[rMS-RPBEl] CaScZn4 (F-43m), Sc-site Lu (Lu_Sc), site fraction 1/4: density of states N(E) averaged over approximately EF ± 0.4 eV = 0.523 states/eV per atom
[r2SCAN] Ti5Mo3 (Pmm2), Ti-site Mn (Mn_Ti) (site 1 of 4), site fraction 1/20: density of states N(E) averaged over approximately EF ± 0.4 eV = 1.290 states/eV per atom
[r2SCAN] Ta4Al5 (I4/mmm), neutral Al vacancy defect (v_Al) (next to 8 Al and 4 Ta), 27-site supercell: density of states N(E) averaged over approximately EF ± 0.4 eV = 0.389 states/eV per atom
[PBEsol] Ta2W3MoN6 (Cm), neutral O interstitial defect (O_i), 36-site supercell: density of states N(E) averaged over approximately EF ± 0.4 eV = 0.411 states/eV per atom
[PBEsol] Co2Si (Pnma), Zn substituting for Co (site 2 of 2), 1 in 16: density of states N(E) averaged over approximately EF ± 0.4 eV = 0.901 states/eV per atom, spin polarization ratio near the Fermi energy = -8.26 %, total spin magnetic moment of the cell = 3.706 μ_B, maximum local spin moment = 0.365 μ_B
[r2SCAN] AgAu3In (C2/c): density of states N(E) averaged over approximately EF ± 0.4 eV = 0.283 states/eV per atom
[PBEsol] Ru2CuAl3 (P4/nmm), neutral B interstitial defect (B_i), 24-site supercell: density of states N(E) averaged over approximately EF ± 0.4 eV = 0.362 states/eV per atom
[optB88-vdW] L12 Fe3Ga (Pm-3m): density of states N(E) averaged over approximately EF ± 0.4 eV = 0.703 states/eV per atom, spin polarization ratio near the Fermi energy = -21.34 %, maximum local spin moment = 2.323 μ_B [observed: Fe3Ga (Fm-3m): ordered moment 2.18 μB (for Fe, 298 K, site D)]
[LDA] MgMnSi (P4/nmm), neutral Mn vacancy defect (v_Mn), 24-site supercell: density of states N(E) averaged over approximately EF ± 0.4 eV = 0.640 states/eV per atom, spin polarization ratio near the Fermi energy = 2.26 %, total spin magnetic moment of the cell = 10.38 μ_B, maximum local spin moment = 2.013 μ_B
[PBEsol] U2Co2Al (P4/mbm), Fe substituting for Co, 1 in 12: density of states N(E) averaged over approximately EF ± 0.4 eV = 1.931 states/eV per atom
[HSE06] YNi4Cu8 (C2/m): density of states N(E) averaged over approximately EF ± 0.4 eV = 0.335 states/eV per atom
[r2SCAN] FeNi2InC (P4/mmm), neutral C vacancy defect (v_C), 30-site supercell (remark: not the ground state): density of states N(E) averaged over approximately EF ± 0.4 eV = 0.595 states/eV per atom, spin polarization ratio near the Fermi energy = -17.15 %, total spin magnetic moment of the cell = 12.19 μ_B, maximum local spin moment = 2.494 μ_B
[LDA] CaYZn10 (Pmmm), Zn-site Li (Li_Zn) (site 2 of 5), site fraction 1/20: density of states N(E) averaged over approximately EF ± 0.4 eV = 0.332 states/eV per atom
[r2SCAN] TaIrCo4 (F-43m): density of states N(E) averaged over approximately EF ± 0.4 eV = 0.991 states/eV per atom, spin polarization ratio near the Fermi energy = -59.39 %, maximum local spin moment = 1.916 μ_B
[rVV10] HfSnS2Te2 (P-3m1), neutral S vacancy, 24-atom cell: density of states N(E) averaged over approximately EF ± 0.4 eV = 0.283 states/eV per atom
[HSEsol] titanium monotelluride (TiTe) (P4/nmm), neutral Ti vacancy defect (v_Ti), 32-site supercell: density of states N(E) averaged over approximately EF ± 0.4 eV = 0.369 states/eV per atom
[PBEsol] Hf2TiN2 (C2/m): density of states N(E) averaged over approximately EF ± 0.4 eV = 0.448 states/eV per atom, G_Hill = 127.1 GPa, Hill-averaged Young's modulus = 319.2 GPa, νH = 0.256, longitudinal sound velocity vl (polycrystalline) = 5.877 km/s, transverse sound velocity vt of the polycrystalline aggregate = 3.366 km/s
[PBEsol] D019 Fe3Sn (P63/mmc), Fe-site Mg (Mg_Fe), site fraction 1/18: density of states N(E) averaged over approximately EF ± 0.4 eV = 0.798 states/eV per atom, spin polarization ratio near the Fermi energy = -25.46 %, total spin magnetic moment of the cell = 37.19 μ_B, maximum local spin moment = 2.304 μ_B
[HSE03] Ta2NbW5Ge2Si14 (Amm2), near configuration: density of states N(E) averaged over approximately EF ± 0.4 eV = 0.203 states/eV per atom
[r2SCAN] Zn2Pt16Si9 (Cm), middle pair: density of states N(E) averaged over approximately EF ± 0.4 eV = 0.240 states/eV per atom
[HISS] InGaS2 (I4/mcm), Ga-site Hg (Hg_Ga), site fraction 1/8: density of states N(E) averaged over approximately EF ± 0.4 eV = 0.164 states/eV per atom
[SOGGA11] Ag4Zn2Al (Cmmm), Al-site Si (Si_Al), site fraction 1/4 (remark: doubtful): density of states N(E) averaged over approximately EF ± 0.4 eV = 0.269 states/eV per atom
[r2SCAN+rVV10] NbMoS2Se2 (P-6m2): density of states N(E) averaged over approximately EF ± 0.4 eV = 0.472 states/eV per atom
[PBEsol] Cr4AuGaC2 (P-6m2), neutral Ga on the Cr site (Ga_Cr) (site 1 of 2), 32-site supercell (remark: doubtful): density of states N(E) averaged over approximately EF ± 0.4 eV = 0.874 states/eV per atom, spin polarization ratio near the Fermi energy = 8.84 %, total spin magnetic moment of the cell = 3.782 μ_B, maximum local spin moment = 0.777 μ_B